compound & space group & case & theory & remark & result & measured \\
\hline
Y$_2$IrAlH$_{12}$ & R3m & - & r2SCANh & - & net magnetic moment μ 0.00 μB/atom & - \\
tetragonal zinc phosphide & - & temperature: 900, bands: hse06, carriers: holes, doping: 19 & AMSET without the carriers' screening of phonons (r2SCAN's bands fitted to HSE06's, with spin-orbit coupling) & - & μ$_h$ (AMSET, 900 K) 11 cm² V⁻¹ s⁻¹; AMSET hole mobility along the second-best axis at 900 K 11 cm² V⁻¹ s⁻¹; fraction of hole scattering due to polar phonons in the pure crystal at 900 K 95 %; 1/τ$_{POP}$ (holes, pure crystal, 900 K) 318.5 per ps; μ$_h$ (p = 10¹⁹ cm⁻³, 900 K, AMSET) 11 cm² V⁻¹ s⁻¹; AMSET-predicted p-type electrical conductivity at a carrier density of 10¹⁹ cm⁻³ and T = 900 K 17 S/cm & - \\
LiCu$_2$Si$_3$P$_3$S$_3$ & P31m & (10$\bar{1}$0) face & DFT-r2SCAN & - & specific surface energy 0.64 J/m2 & - \\
magnesium hydride & Cmce & - & rev-vdW-DF2 & - & theoretical density 1.25 g/cc; E$_{hull}$ (compound itself excluded from the hull) 75 meV atom⁻¹ & MgH2 (P42/mnm): density 1.45 g/cm³ \\
BiInS2 & Cmcm & - & r2SCAN+rVV10 & - & bulk modulus B 57 GPa & - \\
LaYSb2Te2 & P4mm & start: r²SCAN & G0W0 from r2SCAN & - & G0W0 quasiparticle weight at the Fermi level (r2SCAN starting point) 0.75; Fermi-level band narrowing in r2SCAN-based single-shot GW -11 %; width of the occupied bands in r²SCAN-based single-shot GW 5.31 eV & - \\
SrThAs$_2$ & R$\bar{3}$m & - & r2SCAN+rVV10 & - & calculated band-gap energy 0.65 eV & - \\
Bi$_2$MgO$_4$ & P4$_2$/mbc & - & DFT-HSE06 & - & calculated band-gap energy 3.38 eV & - \\
AlGe$_2$As & Pmm2 & (021) face & DFT-r2SCAN & may be polar & specific surface energy 1.11 J/m2 & - \\
CsNaV$_2$O$_6$ & C2/c & - & DFT-r2SCAN & - & volume 16.7 Å³/atom & - \\
YRh$_4$B$_4$ & P4$_2$/nmc & spin-orbit: if heavy & isotropic Eliashberg theory in r2SCAN & - & superconducting transition temperature from isotropic Eliashberg theory 13.1 K & superconducting temperature 11.3 K (CeCo4B4 type) \\
KMnVO4 & R-3 & - & r2SCAN+U & - & modulus of rigidity (G) 24 GPa; modulus of elasticity in tension 64 GPa & - \\
NaVO3 & R-3 & - & r2SCAN+rVV10 & - & modulus of rigidity (G) 50 GPa; modulus of elasticity in tension 127 GPa & - \\
Ag$_3$As$_{11}$ & Cm & - & DFT-r2SCAN & - & ΔH$_f$ 0.16 eV/atom & - \\
La2MgSiO6 & R-3 & - & DFT-r2SCAN & - & volume 11.1 Å³/atom & - \\
BaSr3Zn4Sn19 & R3m & - & DFT-HSE06 & - & calculated band-gap energy 0.38 eV & - \\
TmAgTe2 & P3m1 & carriers: holes & PBEsol, with HSE06's band energies & - & relative contribution of acoustic modes to the resistivity of holes, to the nearest 5% 5 %; hole density-of-states effective mass (HSE06 bands) 0.81 m0 & - \\
TaMo & Imma & (001) surface & DFT-r2SCAN & - & specific surface energy 2.90 J/m2 & - \\
Mn$_3$RhPd$_2$ & C2/m & (101) face & DFT-r2SCAN & - & work function 4.40 eV & - \\
andalusite (Al$_2$SiO$_5$) & - & temperature: 600 & Boltzmann equation in PET-MAD, on a structure that the potential relaxed and DFT didn't & - & off-diagonal share of the lattice thermal conductivity at 600 K in an MLIP-based BTE calculation 23.20 %; relative contribution of four-phonon processes to the scattering of heat-carrying modes at 600 K, from the Boltzmann transport equation with a machine-learned potential 9.4 %; Λ at κ$_{cum}$/κ$_L$ = 0.5 (MLP-based phonon BTE, 600 K) 16.1 nm; lattice thermal conductivity κ$_a$ at 600 K (Boltzmann transport, ML potential) 3.87 W/(m·K); phononic thermal conductivity κ$_{ph}$ parallel to the crystallographic b axis at 600 K from the BTE with a machine learning potential (MLP) 6.32 W/(m·K); c-axis κ$_{lat}$ at 600 K from Boltzmann transport with a machine-learned force field 5.34 W/(m·K) & - \\
GaAs$_3$ & Pm & no spin & r2SCAN+rVV10 & - & calculated band-gap energy 0.00 eV & - \\
MoRe$_4$B$_3$ & Cmcm & - & DFT-r2SCAN & - & ΔH$_f$ -0.25 eV/atom & - \\
monoclinic Al2BiY3O9 & P2_1/c, #14 & - & DFT-r2SCAN & - & volume 13.9 Å³/atom & - \\
Cu10Si3 & P-43m & - & DFT-r2SCAN & - & ω$_p$,mid/ω$_p$,max (principal values) 1; solar absorptance of a flat surface 31 %; light transmittance τ$_v$ of a layer of thickness 10 nm under daylight illumination 19 %; plasmonic figure of merit −ε′/ε″ at 633 nm 0.55; reflectivity at 633 nm 69 %; difference in reflectivity between polarization directions at a wavelength of 633 nm 0 points & - \\